We ran r²SCAN+rVV10 on CCl₂Ti₂ MXene and found that its calculated bandgap energy is 0.00 eV.
We ran r²SCAN+rVV10 on O₈P₂W in C2/m, no. 12 and found that its calculated bandgap energy is 2.53 eV.
We ran HSE06 on NiSe in R3m and found that its calculated bandgap energy is 0.00 eV.
We ran HSE06 on Ag₂Br₆Pt in P-3, no. 147 and found that its calculated bandgap energy is 1.90 eV.